Simulation summary

Crystal & System & Method & Remark & Result \\
\hline
clean Ru(0001) surface & reaction RuO4 → RuO3* + O* at a full inhibitor layer of 1-octanethiol (bound by OctSH → C8H17S* + ½ H2; 5.7 per nm²), less one molecule per cell,, 1.57 nm² cell, gas at 10 Pa & transition-state theory on r2SCAN+rVV10 & not checked against measurements; from a constrained structure, not a true saddle; the reference layer relaxed to a lower form; with estimated vibrations & log10(k_−1/s⁻¹) for the reverse step at 250 °C 11.2; log10(forward TOF / s⁻¹) at 250 °C, without the back reaction 4.3 \\
TiN(100) (clean surface) & reaction SiMe2(C2H4CF3)(NMe2) → C7H15F3NSi* + H* (by C-H scission, with the H going to the surface's N; SiMe2(C2H4CF3)(NMe2) = (dimethylamino)dimethyl(3,3,3-trifluoropropyl)silane), 1.16 nm² cell, gas at 10 Pa & transition-state theory on optB88-vdW//r2SCAN+rVV10 & r2SCAN+rVV10 missed its lab check on sticking probabilities; crowded by its periodic images; with estimated vibrations & lg(k/s⁻¹) for the reaction starting from the adsorbed state, 250 °C 2.6 \\
methylated amorphous SiO2 (a model of SiOCH), with 2.8 Si-CH3 and 1.4 OH per nm², carrying the product of Mo(CO)6 → Mo(CO)5* + CO & H2 adsorbed, 1.45 nm² cell & r2SCAN+rVV10 & one patch of a glass that a learned potential made; the slab may have a lower form & shortest hydrogen–oxygen distance, from the molecule to the surface 2.57 Å \\
clean Cu(111) surface & reaction [C4H9S]* + AlEt3 → Et* + [C4H9S]AlEt2 (AlEt3 = triethylaluminium) at a full inhibitor layer of butanethiol (bound by BuSH → C4H9S* + ½ H2; 6.1 per nm²), 1.48 nm² cell & optB88-vdW//r2SCAN+rVV10 & not checked against measurements; a higher saddle may lie on the way; a surface atom is drawn up, over an unknown barrier; an inhibitor lifts off the surface, over an unknown barrier; an unconfirmed saddle & activation barrier relative to the adsorbed state 1.78 eV \\
clean W(110) surface & reaction HfCp(NMe2)3 → Hf(C5H5)(NMe2)2* + NMe2* (HfCp(NMe2)3 = (cyclopentadienyl)tris(dimethylamido)hafnium) at a full inhibitor layer of butanethiol (bound by BuSH → C4H9S* + ½ H2; 6.1 per nm²), less one molecule per cell,, 1.48 nm² cell, gas at 10 Pa & transition-state theory on rev-vdW-DF2//r2SCAN+rVV10 & not checked against measurements; from a constrained structure, not a true saddle; the final products' energy is unknown; the reference layer relaxed to a lower form; with estimated vibrations & log10 of the net turnover frequency in s⁻¹ at 150 °C, neglecting competing reactions -75.1; log10 of the net turnover frequency in s⁻¹ at 250 °C, neglecting competing reactions -62.1; log10 of the net turnover frequency in s⁻¹ at 350 °C, neglecting competing reactions -53.3 \\
a-HfO$_2$ with an OH site density of 6.7 sites/nm² & reaction [C2H5O]* + Hf(NEtMe)4 → NEtMe* + [C2H5O]Hf(NEtMe)3 (Hf(NEtMe)4 = tetrakis(ethylmethylamido)hafnium) at a full inhibitor layer of ethanol (bound by EtOH + OH* → C2H5O* + H2O; 5.9 per nm²), less one molecule per cell,, 1.19 nm² cell, gas at 10 Pa & transition-state theory on rev-vdW-DF2//r2SCAN+rVV10 & not checked against measurements; one patch of a glass that a learned potential made; the separated products may be too high; with estimated vibrations & Arrhenius activation energy for desorption of the gaseous product at 250 °C 0.70 eV; log10 of the first-order rate constant for desorption of the gaseous product in s⁻¹ at 250 °C 12.6 \\
clean Mo(110) surface & reaction C6H13S* → C6H13* + S* at a full inhibitor layer of hexanethiol (bound by HexSH → C6H13S* + ½ H2; 5.9 per nm²), 1.54 nm² cell & transition-state theory on optB88-vdW//r2SCAN+rVV10 & r2SCAN+rVV10 missed its lab check on layers' densities and losses; the products may lie far above their lowest places; with estimated vibrations & log10(k_−1/s⁻¹) for the reverse step at 250 °C 8.3 \\